DFT results

Li₂KF₃ (space group No. 71)
functional: MS1
m_e*: 0.65 m0

Ga2AlAsSe3 (space group Cm)
functional: DFT-PBEsol
m_e*: 0.10 m0

half-Heusler PtHfGe
functional: LDA (VWN)
remark: doubtful
m_e*: 0.28 m0

B7N5P2 (space group I-4m2)
functional: TASK
m_e*: 0.89 m0

ZnMgSe₂ (space group No. 31)
functional: DFT-r2SCAN
m_e*: 0.18 m0

Sr2PdSe (space group R-3m)
functional: LMBJ
m_e*: 0.21 m0

Ga4C3 (space group R-3m)
functional: DFT-r2SCAN
m_e*: 0.21 m0

Ba₃Br₂Cl₄ (space group No. 38)
functional: optB88-vdW
m_e*: 0.56 m0